NbSiAs in P4/nmm, partner: Cu(001), face: (0 0 1) by r²SCAN -> work of adhesion to Cu(001) by r2SCAN 2.30 J/m², wetting ratio with Cu(001) by r2SCAN 0.66, energy of the interface with Cu(001) by r2SCAN 0.37 J/m²